Task: estimate the GGA-PBEsol result for B8 BaO (P63/mmc symmetry prior to optimization).
Answer: calculated density 6.412 g/cm3, average nearest-neighbor distance 2.711 Å, cell parameter a 3.745 Å, c lattice constant 6.537 Å and shortest interatomic distance involving Ba 2.711 Å
Measurements on BaO (halite, Fm-3m) find a density of 6.09 g/cm³ (calculated from molar volume).